Calculated properties

formula & symmetry & case & experiment & functional & remark & result \\
\hline
WNiAl2 & Fm-3m & - & - & PBEsol & - & density of states within about 0.2 eV of the Fermi level 0.803 states/eV per atom; mean Fermi velocity 4.026 10⁵ m/s \\
CuAuTl₂O₂ & C2/m & - & - & PBEsol & doubtful & lattice constant b 3.973 Å; lattice constant c 6.088 Å \\
wolframite-type manganese tungsten oxide & - & spins antiparallel between neighbouring (001) planes & MnWO4 (P2/c): ordered moment 4.42 μB (for Mn) & HSE06 & - & largest spin moment on one atom 4.490 μB \\
tetragonal lead(II) titanate & P4mm & - & - & GW (G0W0 from PBEsol) & - & calculated band gap 3.87 eV \\
CuO & P42/mmc & - & - & revPBE & - & density of states within about 0.2 eV of the Fermi level 0.570 states/eV per atom; mean Fermi velocity 2.891 10⁵ m/s \\
AsGa₃N₂Sb₂ & Cm & - & - & MACE-MPA-0 (machine-learned potential) & - & formation energy 0.03 eV/atom \\
CdMn₅Se & P4/mmm & +1.6% biaxial strain parallel to (001) & - & PBEsol & - & lattice constant a 3.881 Å; lattice constant c 6.706 Å; density 7.660 g/cm³; mean distance to the nearest neighbour 2.512 Å; shortest distance from Cd to its first shell of neighbours 2.703 Å; longest distance from Cd to its first shell of neighbours 2.745 Å \\
Al₂Mo₃Nb₃ & Pmm2 & [100] axis strained uniaxially by +1.6% & - & r2SCAN & - & longest distance from Al to its first shell of neighbours 2.870 Å; mean transverse strain -0.375 % \\
CuAu-I ordered GaInAs₂ & - & +0.75% biaxial strain parallel to (001) & unstrained Ga0.5In0.5As (alloy, F-43m): band gap 0.81 eV & HSE06 & - & calculated smallest direct gap 0.361 eV \\
NbTiGe₂ & Amm2 & - & - & r²SCAN+rVV10 & doubtful: it includes the strain energy of another functional's geometry & formation energy -0.35 eV/atom \\
W₃Nb₃C₅ & Cm & +0.8% biaxial strain parallel to (001) & - & r2SCAN & - & lattice constant a 5.446 Å; lattice constant b 9.499 Å; lattice constant c 5.358 Å; density 11.38 g/cm³; mean distance to the nearest neighbour 2.114 Å; shortest distance from Nb to its first shell of neighbours 2.083 Å \\
Cd5MgS6 & Cm & - & - & r2SCAN & - & volume 24.9 Å³/atom \\